When rhombohedral Zr₄VO₃N₂ (R-3m) is calculated with MS-B86bl, the magnetic moment is 0.2 μB per atom.

We ran HSE06 on NaCl-type GaAs (remark: doubtful: it includes the strain energy of another functional's geometry) and found that its formation energy is 0.0 eV per atom. Measurements on GaAs (F-43m) find a formation enthalpy of -71 kJ/mol, or -0.368 eV/atom (298 K).